amorphous SiO2 with 4.1 Si-CH3 per nm², one impact of a neutral 25 eV Ar atom, incident along the normal, aimed at a point 0.1 Å from the highest Si atom, on a line that passes 1.28 Å from H 1.7 Å above the top and 1.40 Å from C 0.8 Å above the top, slab at 0 K; r2SCAN molecular dynamics (remark: the total energy wasn't well conserved; one trajectory, not a mean; a learned potential made the glass); energy of the most energetic O recoil in the target 4.12 eV; energy of the most energetic Si recoil in the target 3.82 eV; energy of the most energetic C recoil in the target 3.80 eV; energy of the most energetic H recoil in the target 0.99 eV